monoclinic HfO$_{2}$, F dopant on an O site neighboring a Zr dopant on a Hf site, in its lowest form at each charge by hybrid DFT (HSE06) (remark: the supercell may bias an open shell's anisotropy; its two charges lie on unlike sites or axes; not checked against measurements) → transition level above the valence band top at a hydrostatic volume change of -1.5% (0/-1) 5.658 eV, transition level above the valence band top at a hydrostatic volume change of +1.5% (0/-1) 5.589 eV, transition level above the valence band top at -2% biaxial strain in the (001) plane (0/-1) 5.807 eV, transition level above the valence band top at +2% biaxial strain in the (001) plane (0/-1) 5.470 eV, transition level above the valence band top at -1% strain under uniaxial stress along [100] (0/-1) 5.673 eV, transition level above the valence band top at +1% strain under uniaxial stress along [100] (0/-1) 5.560 eV